r2SCAN gives YPt4Ga6 (P-6m2) a 4p-projected electron count per Ga site in the occupied bands of 2.1 and an occupied Ga 4p band center relative to the Fermi level of -4.23 eV.
r2SCAN predicts that CuTb3SiSe7 (P63) has a 5d-projected electron count per Tb site in the occupied bands of 1.8, a 3d-projected electron count per Cu site in the occupied bands of 9.7, a mean energy of the filled copper 3d states measured from the valence band edge of -1.80 eV, a 3p-projected electron count per Si site in the occupied bands of 2.3, a 4p-projected electron count per Se site in the occupied bands of 4.6 and a mean energy of the filled selenium 4p states measured from the valence band edge of -2.65 eV.
r2SCAN predicts that Ti5Te (P-62m) has a 3d-projected electron count per Ti site in the occupied bands of 3.0, an occupied Ti 3d band center relative to the Fermi level of -1.37 eV, a 5s-projected electron count per Te site in the occupied bands of 1.6, an occupied Te 5s band center relative to the Fermi level of -13.50 eV, a 5p-projected electron count per Te site in the occupied bands of 4.3 and an occupied Te 5p band center relative to the Fermi level of -5.64 eV.
r2SCAN gives V3CAs (Cmcm) a 3d-projected electron count per V site in the occupied bands of 4.0, an occupied V 3d band center relative to the Fermi level of -2.55 eV, a 2p-projected electron count per C site in the occupied bands of 3.3, an occupied C 2p band center relative to the Fermi level of -4.65 eV, a 4s-projected electron count per As site in the occupied bands of 1.5 and an occupied As 4s band center relative to the Fermi level of -12.61 eV.
r2SCAN predicts that Ga2In7 (P-31m) has a 5s-projected electron count per In site in the occupied bands of 1.2, an occupied In 5s band center relative to the Fermi level of -4.89 eV, a 5p-projected electron count per In site in the occupied bands of 1.7, an occupied In 5p band center relative to the Fermi level of -3.43 eV, a 4s-projected electron count per Ga site in the occupied bands of 1.3 and an occupied Ga 4s band center relative to the Fermi level of -5.72 eV.
r2SCAN+rVV10 gives Ca2SbF (Cmce) a 5s-projected electron count per Sb site in the occupied bands of 1.8, a mean energy of the filled antimony 5s states measured from the valence band edge of -8.68 eV, a 5p-projected electron count per Sb site in the occupied bands of 4.9, a mean energy of the filled antimony 5p states measured from the valence band edge of -1.78 eV, a 2p-projected electron count per F site in the occupied bands of 5.8 and a mean energy of the filled fluorine 2p states measured from the valence band edge of -7.75 eV.
r2SCAN gives Au2CuPd2 (C2/m) a 4d-projected electron count per Pd site in the occupied bands of 9.4, an occupied Pd 4d band center relative to the Fermi level of -2.21 eV, a 3d-projected electron count per Cu site in the occupied bands of 9.8, an occupied Cu 3d band center relative to the Fermi level of -2.12 eV, a 5d-projected electron count per Au site in the occupied bands of 9.7 and an occupied Au 5d band center relative to the Fermi level of -4.27 eV.
r2SCAN+U+rVV10 gives Mn2ZnCs3Cl9 (R3m) a 5p-projected electron count per Cs site in the occupied bands of 6.0, a mean energy of the filled cesium 5p states measured from the valence band edge of -6.64 eV, a 3d-projected electron count per Zn site in the occupied bands of 10, a mean energy of the filled zinc 3d states measured from the valence band edge of -5.77 eV, a 3d-projected electron count per Mn site in the occupied bands of 5.2 and a mean energy of the filled manganese 3d states measured from the valence band edge of -2.79 eV.
r2SCAN gives Pt5Ce3Si (Imma) a 3p-projected electron count per Si site in the occupied bands of 2.8 and an occupied Si 3p band center relative to the Fermi level of -4.36 eV.
r2SCAN+rVV10 gives AcLa3Cs4Te8 (R-3m) a 5f-projected electron count per Ac site in the occupied bands of 0.4, a mean energy of the filled actinium 5f states measured from the valence band edge of -1.93 eV, a 5s-projected electron count per Te site in the occupied bands of 1.7, a mean energy of the filled tellurium 5s states measured from the valence band edge of -9.62 eV, a 5p-projected electron count per Te site in the occupied bands of 4.8 and a mean energy of the filled tellurium 5p states measured from the valence band edge of -1.10 eV.
r2SCAN predicts that Ru4YbB4 (I41/acd) has a 2p-projected electron count per B site in the occupied bands of 2.4 and an occupied B 2p band center relative to the Fermi level of -4.31 eV.
r2SCAN+U predicts that MnZnLa2O6 (C2/m) has a 5d-projected electron count per La site in the occupied bands of 1.1, a mean energy of the filled lanthanum 5d states measured from the valence band edge of -2.68 eV, a 4f-projected electron count per La site in the occupied bands of 0.2, a mean energy of the filled lanthanum 4f states measured from the valence band edge of -1.78 eV, a 3d-projected electron count per Zn site in the occupied bands of 9.9 and a mean energy of the filled zinc 3d states measured from the valence band edge of -4.49 eV.
r2SCAN predicts that L21 InAg2Sm has a 5d-projected electron count per Sm site in the occupied bands of 2.4, an occupied Sm 5d band center relative to the Fermi level of -2.22 eV, a 4d-projected electron count per Ag site in the occupied bands of 9.7, an occupied Ag 4d band center relative to the Fermi level of -5.07 eV, a 5s-projected electron count per In site in the occupied bands of 1.2 and an occupied In 5s band center relative to the Fermi level of -5.81 eV.
r2SCAN+U predicts that UGaKCl6 (P-31c) has a 5f-projected electron count per U site in the occupied bands of 2.7, a mean energy of the filled uranium 5f states measured from the valence band edge of -0.94 eV, a 3p-projected electron count per Cl site in the occupied bands of 5.4 and a mean energy of the filled chlorine 3p states measured from the valence band edge of -2.63 eV.
r2SCAN gives AgBi2IrO6 (R3) a 4d-projected electron count per Ag site in the occupied bands of 9.8, an occupied Ag 4d band center relative to the Fermi level of -2.81 eV, a 6s-projected electron count per Bi site in the occupied bands of 1.7, an occupied Bi 6s band center relative to the Fermi level of -9.57 eV, a 6p-projected electron count per Bi site in the occupied bands of 1.3 and an occupied Bi 6p band center relative to the Fermi level of -5.16 eV.
r2SCAN gives AuLa4NaO8 (Cmmm) a 5d-projected electron count per La site in the occupied bands of 1.2, a mean energy of the filled lanthanum 5d states measured from the valence band edge of -2.08 eV, a 4f-projected electron count per La site in the occupied bands of 0.2, a mean energy of the filled lanthanum 4f states measured from the valence band edge of -1.18 eV, a 5d-projected electron count per Au site in the occupied bands of 8.7 and a mean energy of the filled gold 5d states measured from the valence band edge of -4.18 eV.
r2SCAN predicts that RuNi2V (P4/mmm) has a 3d-projected electron count per V site in the occupied bands of 3.9, an occupied V 3d band center relative to the Fermi level of -2.72 eV, a 3d-projected electron count per Ni site in the occupied bands of 8.8, an occupied Ni 3d band center relative to the Fermi level of -2.40 eV, a 4d-projected electron count per Ru site in the occupied bands of 7.4 and an occupied Ru 4d band center relative to the Fermi level of -3.19 eV.
r2SCAN gives Zn4AgIr (C2/m) a 5d-projected electron count per Ir site in the occupied bands of 8.6, an occupied Ir 5d band center relative to the Fermi level of -2.58 eV, a 4d-projected electron count per Ag site in the occupied bands of 9.9, an occupied Ag 4d band center relative to the Fermi level of -5.56 eV, a 3d-projected electron count per Zn site in the occupied bands of 10 and an occupied Zn 3d band center relative to the Fermi level of -7.69 eV.
r2SCAN predicts that LiTa3Ir4Sb4 (I-42m) has a 5p-projected electron count per Sb site in the occupied bands of 3.6 and a mean energy of the filled antimony 5p states measured from the valence band edge of -3.71 eV.
r2SCAN gives Ba2NF (R-3m) a 5p-projected electron count per Ba site in the occupied bands of 5.9, a mean energy of the filled barium 5p states measured from the valence band edge of -12.49 eV, a 2p-projected electron count per N site in the occupied bands of 4.8, a mean energy of the filled nitrogen 2p states measured from the valence band edge of -0.36 eV, a 2p-projected electron count per F site in the occupied bands of 5.7 and a mean energy of the filled fluorine 2p states measured from the valence band edge of -5.60 eV.
r2SCAN gives GdReH9 (P63/mmc) a 1s-projected electron count per H site in the occupied bands of 1.1 and a mean energy of the filled hydrogen 1s states measured from the valence band edge of -6.19 eV.
r2SCAN gives Ba2AgSi (Amm2) a 5p-projected electron count per Ba site in the occupied bands of 6.0, an occupied Ba 5p band center relative to the Fermi level of -14.27 eV, a 4d-projected electron count per Ag site in the occupied bands of 9.8, an occupied Ag 4d band center relative to the Fermi level of -5.17 eV, a 3p-projected electron count per Si site in the occupied bands of 4.0 and an occupied Si 3p band center relative to the Fermi level of -1.56 eV.
r2SCAN+U+rVV10 gives NiPNO5 (Pmn21) a 3d-projected electron count per Ni site in the occupied bands of 8.1, a mean energy of the filled nickel 3d states measured from the valence band edge of -2.80 eV, a 3p-projected electron count per P site in the occupied bands of 1.0, a mean energy of the filled phosphorus 3p states measured from the valence band edge of -5.15 eV, a 2p-projected electron count per N site in the occupied bands of 2.4 and a mean energy of the filled nitrogen 2p states measured from the valence band edge of -8.32 eV.
r2SCAN predicts that Pd3MnLa2As4 (P-4m2) has a 4d-projected electron count per Pd site in the occupied bands of 9.2, an occupied Pd 4d band center relative to the Fermi level of -3.71 eV, a 4s-projected electron count per As site in the occupied bands of 1.6, an occupied As 4s band center relative to the Fermi level of -11.58 eV, a 4p-projected electron count per As site in the occupied bands of 3.7 and an occupied As 4p band center relative to the Fermi level of -3.84 eV.